First-principles data

| Crystal | Space group | System | measured | Method | Computed bandgap energy [eV] |
|---|---|---|---|---|---|
| rhombohedral SSeZn2 | R3m | - | - | HSE06 hybrid DFT | 2.58 |
| trigonal NiRhRu4 | P3m1 | (11-20) facet, 4.0 Å thick layer | - | HISS | 0.00 |
| trigonal Hf2InPd3 | P-3m1 | - | - | r2SCAN meta-GGA | 0.00 |
| Sc4FeTe | C2/c | (001) surface, 7.6 Å film | - | HSE06 hybrid DFT | 0.00 |
| monoclinic LaRuSi2 | P21/m | (010) facet, 8.2 Å thick layer | - | DFT (PBEsol) | 0.00 |
| YZr2Ga | Cmcm | (110) surface, 4.2 Å film | - | HSE06 hybrid DFT | 0.00 |
| monoclinic AuFeLa3 | C2/m | - | - | r2SCAN+rVV10 | 0.00 |
| cubic Ir3Ru | Pm-3m | (111) facet, 4.4 Å thick layer | - | HSE06 hybrid DFT | 0.00 |
| tetragonal CoNi4Sc5 | P4/mmm | (110) facet, 6.6 Å thick layer | - | HISS | 0.00 |
| monoclinic Mg3S5SeZn3 | Cm | (010) facet, 11.8 Å thick layer | - | HSE06 hybrid DFT | 3.71 |
| trigonal AuIn2Pd | P-3m1 | (10-10) facet, 14.5 Å thick layer | - | r2SCAN+SOC | 0.00 |
| monoclinic O4TiW | P21 | (001) facet, 5.1 Å thick layer | - | DFT (PBEsol) | 0.00 |
| tetragonal Ni3Si | I4/mmm | - | Ni3Si (Pm-3m): band gap 0 eV (metallic, no gap) | r2SCAN meta-GGA | 0.00 |
| TaRhNiCu | I-4m2 | - | - | HSE12s | 0.00 |
| tetragonal AgAu3Sc2 | P4mm | (110) facet, 12.4 Å thick layer | - | r2SCAN meta-GGA | 0.00 |
| tetragonal AlNaPo2 | I4/mcm | (101) facet, 5.3 Å thick layer | - | HSE06 hybrid DFT | 2.30 |
| tetragonal CaCu4Zn4 | I4/m | (101) facet, 7.6 Å thick layer | - | HSE06 hybrid DFT | 0.00 |
| triclinic Ba2GeSiTe6 | P1 | - | - | DFT-LDA | 0.38 |
| tetragonal Cu4RhZn5 | P4/mmm | (101) facet, 5.8 Å thick layer | - | vdW-DF-cx | 0.00 |
| orthorhombic Ir2S3 | Pbcn | (010) facet, 9.0 Å thick layer | - | N12-SX | 0.64 |
| Ta5Sb | P2/m | - | - | HSE06 hybrid DFT | 0.00 |
| PbMn2I6 | C2/m | sheet, 1 layer | - | HSE06+D3 | 3.66 |
| Hf2CrIr | P4/mmm | - | - | HSE06 hybrid DFT | 0.00 |
| orthorhombic AgCo3Nb2 | Ama2 | (010) facet, 12.4 Å thick layer | - | HSE06 hybrid DFT | 0.00 |
| Sc3PdNi2 | P4/mmm | (101) surface, 12.0 Å film | - | r2SCAN meta-GGA | 0.00 |
| In4GaTe3Se2 | R3m | (010) surface, 6.3 Å film | - | r2SCAN meta-GGA | 0.00 |
| TiV2 | - | (110) film, about 9 Å thick, with Zr for the outermost Ti | - | HSE06 hybrid DFT | 0.00 |
| Cu5Ge | C2/m | (100) surface, 11.4 Å film | - | HSE06 hybrid DFT | 0.00 |
| orthorhombic Co4Nb5Ni2Ti | Imm2 | - | - | DFT (PBEsol) | 0.00 |
| CsAu2As | Cmcm | - | - | HSE06 hybrid DFT | 1.57 |
| CoCu2Al3 | P3m1 | (11-20) surface, 4.1 Å film | - | DFT (PBEsol) | 0.00 |
| tetragonal PbSe2Sr | P4/mmm | (110) facet, 15.4 Å thick layer | - | HSE06 hybrid DFT | 1.43 |